{"formula": "Ba2AgZn3Sb4", "sg": "P-4m2", "xc": "r²SCAN+rVV10", "states at Fermi level with spin-orbit coupling [per eV per atom]": 0.24}